Computed values

* TlAc(SeO3)2 (R-3): r2SCAN with spin–orbit coupling valence spin splitting 0.00 meV, valence spin splitting coefficient α 0.00 eV Å, conduction spin splitting 0.00 meV, conduction spin splitting coefficient α 0.00 eV Å
* C20H12FeN8Pd (P-1, #2): r2SCAN with spin–orbit coupling valence spin splitting 0.00 meV, valence spin splitting coefficient α 0.00 eV Å, conduction spin splitting 0.00 meV, conduction spin splitting coefficient α 0.00 eV Å
* BiAsS3 (Pnma, #62): r2SCAN with spin–orbit coupling valence spin splitting 0.00 meV, valence spin splitting coefficient α 0.00 eV Å, conduction spin splitting 0.00 meV, conduction spin splitting coefficient α 0.00 eV Å
* AcTeI (Pmmn, #59): r2SCAN with spin–orbit coupling valence spin splitting 0.00 meV, valence spin splitting coefficient α 0.00 eV Å, conduction spin splitting 0.00 meV, conduction spin splitting coefficient α 0.00 eV Å